Calculated properties

Formula  Space group  Case  Method  Volume per atom [A^3/atom]
Fe$_{3}$Ta$_{2}$Zr  P4/mmm  +2.4% biaxial strain in the (001) plane  AM05  14.6